First-principles data

The Hf_Ti defect in rhombohedral TiTa4 in R-3m, no. 166 (1 out of 7) was studied in r2SCAN, where its lattice constant a equals 4.681 Å, its lattice constant c equals 14.22 Å, its mean distance from the doped site to its 8 nearest neighbours equals 2.918 Å and its change in volume per atom equals 0.777 %. Within r2SCAN, the Ge_In defect in trigonal LaInAl in P31m, no. 157 (1 out of 9) is found to have a lattice constant a of 7.737 Å, a lattice constant c of 4.557 Å, a mean distance from the doped site to its 4 nearest neighbours of 2.990 Å and a change in volume per atom of -0.661 %. P substituting for N (next to 1 Nb and 5 Ti) in Ti4Nb3C3N4 in I4mm (12.5% P) was studied in r2SCAN, where its lattice constant a equals 3.125 Å, its lattice constant c equals 30.80 Å, its mean distance from the doped site to its 6 nearest neighbours equals 2.264 Å and its change in volume per atom equals 3.856 %. P substituting for As in Ti3Mn3SiAs2 in P-62m (1 in 6) was studied in r2SCAN (remark: doubtful), where its lattice constant a equals 6.449 Å, its lattice constant c equals 3.626 Å, its mean distance from the doped site to its 9 nearest neighbours equals 2.545 Å and its change in volume per atom equals -1.206 %. Within r2SCAN, MgScPt4Si2 in Amm2 is found to have a lattice constant a of 7.003 Å, a lattice constant b of 3.547 Å and a lattice constant c of 10.11 Å. The Sb_S defect (site 1 of 8) in trigonal HfZr2SnS8 in P3m1, no. 156 (1 out of 24) was studied in r2SCAN+D3(BJ), where its lattice constant a equals 3.665 Å, its lattice constant c equals 23.86 Å, its mean distance from the doped site to its 3 nearest neighbours equals 2.893 Å and its change in volume per atom equals 1.933 %. Ti3NbRu4 in P4/mmm was studied in r2SCAN, where its lattice constant a equals 3.082 Å, its lattice constant c equals 12.41 Å, its density equals 9.030 g/cm³, its mean distance to the nearest neighbour equals 2.665 Å and its shortest distance between two atoms equals 2.654 Å. Within r2SCAN, rhombohedral Hf2AlN in R-3m, no. 166 is found to have a lattice constant a of 3.177 Å, a lattice constant c of 21.55 Å, a density of 10.53 g/cm³, a mean distance to the nearest neighbour of 2.415 Å and a shortest distance between two atoms of 2.236 Å. The Pb_In defect in orthorhombic In2SnO5 in Cmcm, no. 63 (1 out of 8) was studied in r2SCAN, where its lattice constant a equals 4.037 Å, its lattice constant b equals 10.83 Å, its lattice constant c equals 10.56 Å, its mean distance from the doped site to its 6 nearest neighbours equals 2.295 Å and its change in volume per atom equals 1.954 %. orthorhombic AgGaSeTe in I212121, no. 24 was studied in HSE06, where its lattice constant a equals 6.123 Å, its lattice constant b equals 6.320 Å and its lattice constant c equals 11.56 Å. The Al_Pt defect in cubic PtSi2 in Fm-3m, no. 225 (1 out of 16) was studied in r2SCAN, where its lattice constant a equals 5.787 Å, its mean distance from the doped site to its 8 nearest neighbours equals 2.554 Å and its change in volume per atom equals 1.050 %. The Sn_Bi defect in changchengite (IrBiS) (1 out of 16) was studied in r2SCAN, where its lattice constant a equals 6.178 Å, its mean distance from the doped site to its 4 nearest neighbours equals 2.640 Å and its change in volume per atom equals -0.369 %. Within PBEsol, the Cd_In defect in tetragonal MnAgIn2Te4 in I-42m, no. 121 (1 out of 8) is found to have a lattice constant a of 6.450 Å, a lattice constant c of 12.60 Å, a mean distance from the doped site to its 4 nearest neighbours of 2.818 Å and a change in volume per atom of -0.476 %. The Se_O defect in tetragonal BaSr2GaO4F in I4/mcm, no. 140 (1 out of 16) was studied in HSE06, where its lattice constant a equals 7.041 Å, its lattice constant c equals 11.59 Å, its mean distance from the doped site to its nearest neighbour equals 2.305 Å and its change in volume per atom equals 5.308 %. Within r2SCAN, Sc3Se in P1 is found to have a lattice constant a of 5.439 Å, a lattice constant b of 8.353 Å and a lattice constant c of 8.353 Å. Within r2SCAN, the Ti_Si defect (4-fold site) in hexagonal Pt2Si3 in P63/mmc, no. 194 (1 out of 18) is found to have a lattice constant a of 3.928 Å, a lattice constant c of 12.01 Å, a mean distance from the doped site to its 4 nearest neighbours of 2.502 Å and a change in volume per atom of 0.857 %. Within HSE06, the Ni_Ge defect in thortveitite-type Sc2Ge2O7 in C2/m, no. 12 (1 out of 8) is found to have a lattice constant a of 6.448 Å, a lattice constant b of 8.816 Å, a lattice constant c of 4.970 Å, a mean distance from the doped site to its 4 nearest neighbours of 1.837 Å and a change in volume per atom of 0.611 %. Within r2SCAN, the Mg_Sn defect in rhombohedral SnGeSi3 in R-3m, no. 166 (1 out of 6) is found to have a lattice constant a of 3.999 Å, a lattice constant c of 50.37 Å, a mean distance from the doped site to its 4 nearest neighbours of 2.549 Å and a change in volume per atom of -0.592 %. Au substituting for V (site 1 of 3) in V5S8 in C2/m (1 in 10) was studied in PBEsol, where its lattice constant a equals 11.18 Å, its lattice constant b equals 6.554 Å, its lattice constant c equals 7.810 Å, its mean distance from the doped site to its 6 nearest neighbours equals 2.512 Å and its change in volume per atom equals 3.347 %. CoPdB2 in P21/c was studied in PBEsol, where its lattice constant a equals 6.176 Å, its lattice constant b equals 4.045 Å, its lattice constant c equals 5.691 Å, its density equals 8.734 g/cm³, its mean distance to the nearest neighbour equals 1.967 Å and its β of the conventional cell equals 90.24 °. Within r2SCAN, the Al_Sn defect in tetragonal Y4SnBi2 in I-42d, no. 122 (1 out of 4) is found to have a lattice constant a of 9.301 Å, a lattice constant c of 9.421 Å, a mean distance from the doped site to its 8 nearest neighbours of 3.151 Å and a change in volume per atom of -0.348 %. Within r2SCAN, the Sb_Te defect (site 1 of 2) in orthorhombic Pb5SSe2Te2 in Fmm2, no. 42 (1 out of 6) is found to have a lattice constant a of 6.264 Å, a lattice constant b of 6.266 Å, a lattice constant c of 32.03 Å, a mean distance from the doped site to its 6 nearest neighbours of 3.176 Å and a change in volume per atom of -0.534 %. Within r2SCAN, the Ge_Ga defect in a sheet of HgGaTeI (1 out of 9) is found to have a lattice constant a of 4.181 Å, a height between the outermost atoms of 5.524 Å, a mean distance from the doped site to its 4 nearest neighbours of 2.724 Å and a change in area per atom of 0.859 %. The Zr_Ca defect in orthorhombic Ca2Pd4Ge3Si in C222, no. 21 (1 out of 6) was studied in r2SCAN, where its lattice constant a equals 5.924 Å, its lattice constant b equals 5.995 Å, its lattice constant c equals 10.21 Å, its mean distance from the doped site to its 16 nearest neighbours equals 3.239 Å and its change in volume per atom equals -1.427 %. orthorhombic Sr3Pd2As3 in Cmcm, no. 63 was studied in r2SCAN, where its lattice constant a equals 4.354 Å, its lattice constant b equals 11.31 Å, its lattice constant c equals 16.02 Å, its density equals 5.895 g/cm³, its mean distance to the nearest neighbour equals 2.768 Å and its shortest distance between two atoms equals 2.503 Å. orthorhombic MgCd2Zn3Te6 in Pmm2, no. 25 was studied in r2SCAN, where its lattice constant a equals 4.452 Å, its lattice constant b equals 4.456 Å and its lattice constant c equals 19.09 Å. The Cl_Te defect in tetragonal AgInSnTe4 in I-4, no. 82 (1 out of 20) was studied in r2SCAN, where its lattice constant a equals 6.314 Å, its lattice constant c equals 12.39 Å, its mean distance from the doped site to its 3 nearest neighbours equals 2.818 Å and its change in volume per atom equals 0.186 %. Si substituting for As in ScAsO3 in R3m (1 in 7) was studied in r2SCAN, where its lattice constant a equals 5.755 Å, its lattice constant c equals 7.663 Å, its mean distance from the doped site to its 3 nearest neighbours equals 1.660 Å and its change in volume per atom equals 0.225 %. The Ga_In defect (site 1 of 2) in triclinic CuZn3InS5 in P1, no. 1 (1 out of 4) was studied in HSE06, where its lattice constant a equals 6.326 Å, its lattice constant b equals 6.675 Å, its lattice constant c equals 10.20 Å, its mean distance from the doped site to its 4 nearest neighbours equals 2.308 Å and its change in volume per atom equals -1.210 %. The Ga_Au defect (next to 4 In and 4 Sb) in trigonal Au3In3BiSb2 in P3m1, no. 156 (1 out of 12) was studied in r2SCAN, where its lattice constant a equals 4.598 Å, its lattice constant c equals 12.80 Å, its mean distance from the doped site to its 8 nearest neighbours equals 2.996 Å and its change in volume per atom equals 1.750 %. The Mo_W defect in hexagonal NbW3CN3 in P-6m2, no. 187 (1 out of 9) was studied in r2SCAN, where its lattice constant a equals 5.801 Å, its lattice constant c equals 2.846 Å, its mean distance from the doped site to its 6 nearest neighbours equals 2.211 Å and its change in volume per atom equals -0.058 %. Sc substituting for Zr in Zr4RhCo in I422 (1 in 16) was studied in r2SCAN, where its lattice constant a equals 6.401 Å, its lattice constant c equals 5.624 Å, its mean distance from the doped site to its 15 nearest neighbours equals 3.214 Å and its change in volume per atom equals 0.184 %.